With RPBE, we obtain for a W monomer at a close-packed step on Cu(100) (remark: the adatom is metastable, as it's lower once it enters or rearranges the surface; functionals disagree on its spin) an energy at the step's foot relative to the terrace of -0.625 eV.